Simulation summary

Crystal; Symmetry; Case; Functional; Remark; ²⁹Si isotropic hyperfine coupling constant [MHz]; Silicon-29 dipolar hyperfine coupling constant (A∥ − A_iso)/2 [MHz]
4H-carborundum; -; boron-for-silicon substitution adjacent to an aluminum-for-silicon substitution (B_Si–Al_Si), 4H polytype, charge -1, spin 1/2, on the hexagonal site of Si and the quasi-cubic site of Si, about Cs symmetry, nucleus: Si with 4 C at 1.86 to 1.89 Å, 1.86 Å from the atom with the most spin; HSE06; the isotropic part lacks core polarization; 26.8; 0.68
diamond cubic elemental silicon; Fd-3m, no. 227; substitutional sulfur adjacent to substitutional indium (S_Si–In_Si), charge 0, spin 1/2, about C3v symmetry, nucleus: Si with 4 Si at 2.36 to 2.37 Å, 5.87 Å from the atom with the most spin, mean of 6 alike; DD-PBE0 on HSE06 geometries; "probably depends on the cell's size; the isotropic part lacks core polarization"; -19.3; -0.55